Simulation summary

Within a dielectric-dependent hybrid + spin-orbit coupling, a KTaO3/CaHfO3 heterostructure grown on KTa0.5Sb0.5O3(001) is found to have a valence band offset Ev(first layer) − Ev(second layer) of 0.216 eV, a calculated bandgap of the first layer of 3.784 eV and a calculated bandgap of the second layer of 6.714 eV.
Within a dielectric-dependent hybrid + spin-orbit coupling, a LaScO3/LaLuO3 heterostructure grown on BaSnO3(001) is found to have a valence band offset Ev(first layer) − Ev(second layer) of -0.273 eV, a calculated bandgap of the first layer of 6.044 eV and a calculated bandgap of the second layer of 6.608 eV.